{"compound": "amorphous Al79Sr21 oxide", "method": "r²SCAN+rVV10", "remark": "a learned potential made the glass", "electronic dielectric constant": 2.79, "static relative permittivity": 9.08}
{"compound": "amorphous Al40Si40Ca20 oxide", "method": "r²SCAN+rVV10", "remark": "a learned potential made the glass", "electronic dielectric constant": 2.54, "static relative permittivity": 6.71}
{"compound": "a-Si0.53Mg0.47O1.53", "method": "r²SCAN+rVV10", "remark": "a learned potential made the glass", "electronic dielectric constant": 2.53, "static relative permittivity": 6.81}
{"compound": "a-Zr0.54Ta0.27Hf0.19O2.13", "method": "r²SCAN+rVV10", "remark": "a learned potential made the glass", "electronic dielectric constant": 4.63, "static relative permittivity": 22.0}